Simulation summary

Compound; Space group; Functional; Mean Bader basin volume (Fe) [Å³]; Mean Bader basin volume (Ga) [Å³]; Mean Bader basin volume (Se) [Å³]; Mean Bader basin volume (S) [Å³]
Ga2FeSeS3; #1; r2SCAN; 13.7; 13.0; 30.7; 27.8